Simulation summary

Formula  Symmetry  System  Theory  Remark  Formation energy [eV atom⁻¹]
TiTaSi4  F222  -  WC  doubtful: it includes the strain energy of another functional's geometry  -0.58
SnPbGeSi  Pmm2  1 + 1 superlattice  PBEsol  -  0.22
In₂B₂N₂SbAs  #160  (1,1) superlattice  r2SCAN  -  -0.06
ordered Rb₀.₂₅Na₀.₂₅Li₀.₅Se  #187  (1,1) superlattice  PET-OMAD-S+D3(BJ) (machine-learned potential)  -  -0.74
In₂Al₂P₂BiSb  #7  (2,2) superlattice  r2SCAN  doubtful: it includes the strain energy of another functional's geometry  -0.17
Bi₂FeRuO₆  #146  (2,2) superlattice  PBEsol  doubtful  -1.14
HfTiN  #113  (2,2) superlattice  PBEsol  doubtful: it includes the strain energy of another functional's geometry  -1.39
CdHgZnS3  P3m1  -  PBEsol  -  -0.50
ordered HfGe₀.₅Si₀.₅O₄  #82  -  rSCAN  doubtful: it includes the strain energy of another functional's geometry  -3.19
CoI₂ (cobalt(II) iodide)  -  2D slab  LDA  doubtful: it includes the strain energy of another functional's geometry  -0.30
TaVC  #156  -  SevenNet-0 (machine-learned potential)  -  -0.52
Ta₃Ti  #65  -  rSCAN  doubtful: it includes the strain energy of another functional's geometry  0.05